DFT results

HSE06 on r2SCAN geometries gives a Ga atom (bonded to 4 O; 3.75 Å from the defect) at an O vacancy holding one H (charge -1; as H on metal; the missing O was bonded to 2 Ga and 2 Zn; nearest metals Ga at 1.1 Å, Ga at 1.7 Å, Zn at 2.3 Å, Zn at 2.4 Å and Zn at 3.5 Å) in amorphous Ga-Zn oxide (Ga:Zn = 1:1) (remark: such values missed their lab check; a learned potential made the glass; metals trap two of the electrons) a ⁷¹Ga quadrupolar coupling constant C_Q of 23.0 MHz.

HSE06 on r2SCAN geometries gives a Ga atom (bonded to 3 O; to 4 O without the defect; 2.41 Å from the defect) at an O vacancy holding one H (charge +1; as H on metal; the missing O was bonded to 2 Ga and 1 Zn; nearest metals Ga at 1.7 Å, Zn at 2.1 Å, Ga at 2.4 Å, Zn at 3.5 Å and Zn at 3.6 Å) in a-InGaZnO (In:Ga:Zn = 1:1:2) (remark: such values missed their lab check; a learned potential made the glass) a ⁷¹Ga quadrupolar coupling constant C_Q of 62.2 MHz.

HSE06 on r2SCAN geometries predicts that a Ga atom (bonded to 4 O; 3.79 Å from the defect) at an O vacancy holding one H (charge -1; as H on metal; the missing O was bonded to 2 Ga and 1 Zn; nearest metals Ga at 1.5 Å, Ga at 1.6 Å, Zn at 2.0 Å, Ga at 3.5 Å and Zn at 3.5 Å) in a-InGaZnO (In:Ga:Zn = 1:3:2) (remark: such values missed their lab check; a learned potential made the glass; metals trap two of the electrons, and in HSE06 such forms are almost never as stable as charge +1) has a ⁷¹Ga quadrupolar coupling constant C_Q of 25.1 MHz.

r2SCAN predicts that a Ga atom (bonded to 5 O; 3.90 Å from the defect) at interstitial H (charge -1; as a hydroxyl; nearest metals Ga at 2.2 Å, Ga at 2.4 Å, In at 2.7 Å, In at 3.0 Å and Ga at 3.2 Å) in amorphous indium-gallium oxide (1:5 In:Ga) (remark: such values missed their lab check; a learned potential made the glass; metals trap two of the electrons, and in HSE06 such forms are almost never as stable as charge +1; includes a lasting rearrangement of the glass) has a ⁷¹Ga quadrupolar coupling constant C_Q of -28.7 MHz and an asymmetry parameter η of the electric field gradient tensor of 0.58.

r2SCAN predicts that a Ga atom (bonded to 4 O; 2.84 Å from the defect) at an O vacancy (charge +2; the missing O was bonded to 1 In and 2 Ga; nearest metals Ga at 2.1 Å, Ga at 2.4 Å, Ga at 2.8 Å, In at 3.2 Å and Ga at 3.4 Å) in amorphous In-Ga oxide (In:Ga = 1:2) (remark: such values missed their lab check; a learned potential made the glass; includes a lasting rearrangement of the glass) has a ⁷¹Ga quadrupolar coupling constant C_Q of 14.3 MHz and an asymmetry parameter η of the electric field gradient tensor of 0.78.

r2SCAN predicts that a Ga atom (bonded to 4 O; 3.06 Å from the defect) at an O vacancy with one H 3.6 Å away (charge -1; as H on metal; the missing O was bonded to 2 Ga and 1 Zn; the metals nearest to the vacant site are Ga at 1.5 Å, Ga at 1.6 Å, Zn at 2.1 Å, Ga at 3.2 Å and Ga at 3.2 Å) in amorphous gallium-zinc oxide (2:1 Ga:Zn) (remark: such values missed their lab check; a learned potential made the glass; metals trap two of the electrons; includes a lasting rearrangement of the glass) has a ⁷¹Ga quadrupolar coupling constant C_Q of 13.9 MHz and an asymmetry parameter η of the electric field gradient tensor of 0.60.

HSE06 on r2SCAN geometries gives a Ga atom (bonded to 5 O at 1.87 to 1.97 Å) in amorphous-phase Ga2O3 (quenched sample no. 7, free of defects) (remark: such values missed their lab check; a learned potential made the glass; the sign means little, as η is near 1) a ⁷¹Ga quadrupolar coupling constant C_Q of 13.1 MHz.

HSE06 on r2SCAN geometries predicts that a Ga atom (bonded to 4 O; 2.66 Å from the defect) at interstitial H (charge -1; as H on metal; nearest metals Ga at 1.6 Å, In at 2.0 Å, Ga at 2.7 Å, In at 2.7 Å and Ga at 3.3 Å) in amorphous indium-gallium oxide (1:1 In:Ga) (remark: such values missed their lab check; a learned potential made the glass; usually not the lowest form at this charge) has a ⁷¹Ga quadrupolar coupling constant C_Q of 26.1 MHz.

HSE06 on r2SCAN geometries predicts that a Ga atom (bonded to 4 O; 3.67 Å from the defect) at an O vacancy (charge 0; the missing O was bonded to 1 Ga and 3 Zn; nearest metals Ga at 1.6 Å, Zn at 1.7 Å, Zn at 1.8 Å, Zn at 2.7 Å and Zn at 3.0 Å) in amorphous In-Ga-Zn oxide (In:Ga:Zn = 1:3:6) (remark: such values missed their lab check; a learned potential made the glass; the sign means little, as η is near 1) has a ⁷¹Ga quadrupolar coupling constant C_Q of 20.0 MHz.

r2SCAN predicts that a Ga atom (bonded to 4 O at 1.82 to 1.86 Å) in amorphous indium-gallium oxide (2:1 In:Ga) (quenched sample no. 8, free of defects) (remark: such values missed their lab check; a learned potential made the glass) has a ⁷¹Ga quadrupolar coupling constant C_Q of 16.1 MHz and an asymmetry parameter η of the electric field gradient tensor of 0.27.

r2SCAN predicts that a Ga atom (bonded to 4 O; 3.41 Å from the defect) at interstitial H (charge +1; as a hydroxyl; nearest metals Zn at 2.6 Å, In at 2.6 Å, In at 2.7 Å, Zn at 2.9 Å and Ga at 3.2 Å) in a-InGaZnO4 obtained at a quenching rate of 270 K ps⁻¹ (remark: such values missed their lab check; a learned potential made the glass; includes a lasting rearrangement of the glass) has a ⁷¹Ga quadrupolar coupling constant C_Q of 12.1 MHz and an asymmetry parameter η of the electric field gradient tensor of 0.76.

HSE06 on r2SCAN geometries predicts that a Ga atom (bonded to 4 O at 1.81 to 1.90 Å) (the lower in coupling of 2 such) in a-InGaZnO (In:Ga:Zn = 1:4:1) (quenched sample no. 5, free of defects) (remark: such values missed their lab check; a learned potential made the glass) has a ⁷¹Ga quadrupolar coupling constant C_Q of 10.3 MHz.